Simulation summary

With DFT-r2SCAN, we obtain for YNi₅Al₂ in #139 a formation energy per atom of -0.5 eV atom⁻¹.
Calculations on In₃GaAl₂As₅P in #8 with PET-MAD-S 1.6 (machine-learned potential) yield a formation energy per atom of -0.5 eV atom⁻¹.
Calculations on calcium metatantalate (CaTa₂O₆) in #12 with MACE-MPA-0 (machine-learned potential) yield a formation energy per atom of -3.2 eV atom⁻¹.
With MACE-MPA-0 (machine-learned potential), we obtain for Ru₅InAl₄ in #123 a formation energy per atom of -0.5 eV atom⁻¹.